Simulation summary

Si(110):H with a single H on every topmost Si atom, N atom (in F2HN, which has no bond to the surface; bonded to H and 2 F; donating an H bond to F) of reacted NF3 (split into F2HN (with H from the slab, with no bond to the surface) and F (on Si)), coverage 0.80 per nm² | r2SCAN ΔSCF on r2SCAN+rVV10 geometries (remark: not checked against measurements; other products may be lower; less sure, as electrons probably drifted into a level that the hole pulls down; a charge-transfer final state, so the main line may lie higher) | nitrogen 1s core-electron binding energy shift (ΔCEBE) from N bonded to 3 F in gaseous NF3 -6.07 eV | core-hole screening part of the N 1s CLS relative to N coordinated to 3 F in an isolated NF3 molecule -2.60 eV